Within GGA-PBEsol, L12 LaSn3 (structure optimized with r2SCAN) is found to have a ρ₀ × λ, isotropic constant electron mean free path of 9.67 ×10⁻¹⁶ Ω m².
Within HSE06 on r2SCAN geometries, an O atom (bonded to 2 Ga and 1 Zn; 2.50 Å from the defect) at interstitial H (charge -1; as a hydroxyl; nearest metals Zn at 2.5 Å, In at 2.8 Å, Ga at 2.9 Å, In at 2.9 Å and Ga at 3.5 Å) in low-density a-InGaZnO4 (ρ = 4.75 g/cm³) (remark: such values missed their lab check; a learned potential made the glass; it may ionize in a larger cell; metals trap two of the electrons, and in HSE06 such forms are almost never as stable as charge +1; includes a lasting rearrangement of the glass) is found to have a C_Q(¹⁷O) of 3.53 MHz.
Within harmonic transition-state theory on rev-vdW-DF2, the dissociation step c-CH(O)CHCHCHCH(ad) → c-C5H5(ad) + O(ad) on iridium (211) (remark: this method missed its lab check on barriers) is found to have a decadic logarithm of the forward rate coefficient in s⁻¹ at 200 °C of 1.0, a decadic logarithm of the forward rate coefficient in s⁻¹ at 300 °C of 3.1, a decadic logarithm of the forward rate coefficient in s⁻¹ at 400 °C of 4.6 and a log₁₀(k_−1/s⁻¹), reverse step, per site with θ = 1 for each reacting adsorbate, T = 300 °C of -5.5.
Within ωB97M-V//ωB97X-D3(BJ), the reaction Sn(GeH3)Cl3⁺(g) → Sn(GeH3)Cl2⁺(g) + Cl(g) (remark: not checked against measurements) is found to have a dissociation energy D_0 of 1.40 eV.
Within r2SCAN+rVV10, the reaction Si-CH3 + HCl → Si-Cl + CH4 of one molecule with one Si-CH3 bond in porous OSG (SiCOH) with CH3/Si = 2/3 (Si27C18O45H54 cell) (at one 1.84 Å bond picked for a low product, with the attacked Si bonded to 3 O and 1 C, and the leaving C to 3 H and 1 Si at angles of 110°, 111° and 111° to the bond, with the molecule beside it, before it reacts) (remark: the glass is a bond-switching model) is found to have a net atomic charge on the attacked Si (Bader) of 3.16 e, a Bader charge of the leaving carbon of -0.75 e, an atoms-in-molecules (AIM) net charge of the molecule's chlorine of -0.38 e and a partial charge (Bader) on the transferred H of 0.36 e.
An O atom (bonded to 2 Si at 1.63 to 1.66 Å with an angle of 140°; 3.9 Å from the defect's centre; 0.8 Å into the amorphous SiO2 from the interface) at a Si dangling bond (backed by three Si, a centre of the Pb family) (charge 0; spin moment 1 μB; 0.9 Å into the Si from the interface) in a stack of Si(111) with an overlayer of SiO2 was studied in HSE06 hybrid DFT (remark: one small model of the interface), where its ground-state intrinsic atomic orbital (IAO) charge on the oxygen atom equals -0.90 e.
Within ωB97X-D3(BJ), the abstraction reaction MoO2I2 + SiCl3 → MoO2I + SiCl3I in the gas phase is found to have an entropy change of the reaction at 298 K and 1 bar of 9.7 J/(mol K) and a zero-point energy correction to the reaction enthalpy of -0.3 kJ mol⁻¹.
Within HSE06 on r2SCAN geometries, an O atom (bonded to 4 In; 3.50 Å from the defect) at interstitial H (charge +1; as a hydroxyl; nearest metals In at 2.5 Å, Ga at 2.6 Å, In at 2.7 Å, In at 2.7 Å and In at 2.8 Å) in a-In–Ga–Zn–O with cation ratio In:Ga:Zn = 3:1:1 (remark: such values missed their lab check; a learned potential made the glass) is found to have a C_Q(¹⁷O) of 2.43 MHz.
An O atom (in C2H3O2; bonded to C, and to Hf of the surface) of reacted acetic acid (split into C2H3O2 (on Hf) and H (on O)) on hydroxylated m-HfO2(-111) with 2.3 terminal OH, 2.3 bridging OH and 2.3 H2O per nm² (adsorbed at an areal density of 0.76/nm²) was studied in r2SCAN ΔSCF on r2SCAN+rVV10 geometries (remark: not checked against measurements; other products may be lower), where its O 1s XPS chemical shift referenced to the O atom bonded to C in the free AcOH molecule equals -1.56 eV, its ΔBE_initial(O 1s) vs. O bonded to C in AcOH(g) equals 0.27 eV and its core-hole screening part of the O 1s CLS relative to O bonded to C in an isolated AcOH molecule equals -1.83 eV.
a two-atom system of uncharged Cr and Ge in free space (lowest electronic state found, head-on collision, vs. center-of-mass energy) was studied in scalar-relativistic r2SCAN (remark: not checked against measurements), where its distance of closest approach at 1000 eV equals 0.535 Å and its distance of closest approach at 3000 eV equals 0.3778 Å.
Within r2SCAN+rVV10, a free-standing (001) film of 6 cation layers cut from monoclinic (P21/c) Hf0.5Zr0.5O2 (Hf and Zr in alternate planes, with 2 HF taken up on each face per 27 Å² cell) (remark: not checked against measurements; sensitive to the arrangement of H; the k-mesh can miss a band edge) is found to have a depth of the bulk conduction band minimum below the higher of the two surface vacuum levels of 3.67 eV and an electron affinity measured from the bulk EC to the lower of the two surface vacuum levels of 2.42 eV.
Within r2SCAN meta-GGA, interstitial H in TiSi2 (space group Cmcm) (another low site, H next to 2 Si and 2 Ti, 1.56 Å from the nearest ideal Si site) is found to have a q_Bader(H) of -0.68 e and a H Bader volume of 4.6 Å^3.
gaseous AuI2 (name: gold diiodide) was studied in B2GP-PLYP-D3(BJ)//ωB97X-D3(BJ) (remark: not checked against measurements; includes a large, rough spin-orbit shift), where its EA_adiab equals 4.00 eV.
Within r2SCAN-D4//ωB97X-D3(BJ), the gas-phase dissociative ionization e⁻ + RhCp(thf) → Rh(thf)⁺ + Cp + 2 e⁻ (thf: tetrahydrofuran) (remark: not checked against measurements) is found to have a thermodynamic threshold (T = 0 K) of 9.48 eV.
Within r2SCAN+rVV10, the etch step (*Ge)3GeF + HF(g) + HF(g) → (*Ge)2GeF2 + *GeH + HF(g) (HF breaking the Ge-Ge back bond, with a second HF as the proton's relay) on H-terminated Ge(111) (one H per surface Ge atom) (in-plane cell area of 1.25 nm²) is found to have a barrier ZPE correction (referenced to the adsorbed initial state) of -0.18 eV, a ΔZPE (separated reactants → TS) of -0.03 eV, a zero-point correction ΔE_ZPE to the adsorption energy of the co-adsorbed reactant pair of 0.15 eV and a zero-point energy correction to the reaction energy from separated reactants to separated products of 0.01 eV.
Y,Si-codoped polar orthorhombic (Pca2_1) HfO2 with Y on 12.5% and Si on 6.25% of the cation sites and compensating vacancies on 3.12% of the O sites (no applied stress, random alloy modelled by one Hf26Y4Si2O62 SQS, single-domain, axis convention: 1 the longest axis, 3 parallel to P on the fluorite-referenced branch) was studied in GGA-PBEsol (remark: not checked against measurements; the polar phase is strongly distorted), where its stiffness matrix element C44 equals 63 GPa, its stiffness matrix element C55 equals 50 GPa and its stiffness matrix element C66 equals 85 GPa.